According to hybrid DFT (HSE06), C$_4$H$_7$I$_2$NSe$_2$ [Cc, no. 9] (keeping the C$_4$H$_7$I$_2$NS$_2$ lattice) has a theoretical band-gap energy of 3.10 eV.
According to HISS, FeNb$_2$Ta$_3$ [Cmmm, no. 65] (without spin polarization) has a theoretical band-gap energy of 0.00 eV.
At the hybrid DFT (HSE06) level, tetragonal NaGaTe2 [P-4m2] (in the unit cell of AgGaTe2) shows a theoretical band-gap energy of 1.33 eV.
At the vdW-DF2 level, Ta$_3$Si$_5$C$_8$ [P3m1, no. 156] shows a theoretical band-gap energy of 0.00 eV.
According to vdW-DF-C09, Ag$_2$Au$_5$V [I4/mmm, no. 139] has a theoretical band-gap energy of 0.00 eV.
According to DD-r2SCANH, Al$_8$P$_5$Bi$_3$ [Amm2, no. 38] has a theoretical band-gap energy of 0.90 eV.
At the DFT (PBEsol) level, Sb$_7$O$_5$F$_{11}$ [C2, no. 5] (pressure: 2.5 GPa) shows a theoretical band-gap energy of 3.59 eV.
According to HSEsol, ordered Mo$_{0.75}$W$_{0.25}$O$_3$ [Cm, no. 8] (+3% (001) biaxial strain, out-of-plane dimension fixed) has a theoretical band-gap energy of 3.33 eV.